- ZrSnSe4 (P21/m), Ga substituting for Sn, 1 in 6: rVV10 theoretical HOMO-LUMO gap 0.000 eV
- Na2Li2RuO4 (C2/m), Pt substituting for Li, 1 in 6: r2SCANh (remark: not the ground state) theoretical HOMO-LUMO gap 0.692 eV, total magnetization of the cell 7 Bohr magnetons, highest spin moment of any atom 1.583 Bohr magnetons
- thortveitite-type Sc2Ge2O7, vanadium at the Ge position, V doping level: 12.5%: r2SCAN theoretical HOMO-LUMO gap 0.792 eV
- andalusite (Al2SiO5), In at the Si position, site fraction 1/4: revPBE0 theoretical HOMO-LUMO gap 3.746 eV, total magnetization of the cell 1 Bohr magnetons, highest spin moment of any atom 0.500 Bohr magnetons
- ordered Hf0.4Zr0.2Ti0.4S2 (P3m1), Cl at the S position (site 8 of 10), site fraction 1/30: r2SCAN+rVV10 theoretical HOMO-LUMO gap 0.000 eV
- Al7P2AsSb4 (R3m), Pb at the Al position (site 3 of 7), site fraction 1/28: HSE06 theoretical HOMO-LUMO gap 0.000 eV
- RuAsP (P2/m), Sb at the As position, site fraction 1/8: SCAN theoretical HOMO-LUMO gap 0.191 eV
- ordered Ga0.25Al0.75As0.625Sb0.375 (Cm), neutral Sb on the As site (site 4 of 5), cell size N_atoms = 48: PBEsol (remark: doubtful: it relaxed to a cell whose proportions differ from the given one's by over 8%) theoretical HOMO-LUMO gap 0.053 eV
- NiO (R-3m), As at the O position, site fraction 1/14: BEEF-vdW theoretical HOMO-LUMO gap 0.000 eV
- ordered In0.5Al0.5As0.25Sb0.75 (Cm), Ge at the As position (next to 3 Al and 1 In), site fraction 1/6: mBEEF theoretical HOMO-LUMO gap 0.000 eV
- γ-TeO2, P at the O position (next to 1 Te), site fraction 1/16: r2SCAN theoretical HOMO-LUMO gap 0.997 eV
- RbLiCrO4 (P31c), F at the O position (5-fold site), F doping level: 4.17%: HSE06 theoretical HOMO-LUMO gap 2.566 eV, total magnetization of the cell 1 Bohr magnetons, highest spin moment of any atom 0.939 Bohr magnetons
- chalcopyrite MgGeP2, Hf at the Mg position, site fraction 1/8: PBEsol theoretical HOMO-LUMO gap 0.000 eV
- Cu2CdGeSe3Te (Cm): optPBE-vdW (remark: doubtful: the k-points may have missed a band edge, or a crossing of bands) theoretical HOMO-LUMO gap 0.035 eV
- delafossite CuGaO2 (R-3m), Mn substituting for Cu, 7.69% Mn: M08-HX theoretical HOMO-LUMO gap 3.527 eV, total magnetization of the cell 4 Bohr magnetons, highest spin moment of any atom 3.873 Bohr magnetons
- ScGaMgO4 (R3m), Li at the Mg position, site fraction 1/4: PBE0 theoretical HOMO-LUMO gap 0.000 eV, total magnetization of the cell 1 Bohr magnetons, highest spin moment of any atom 0.235 Bohr magnetons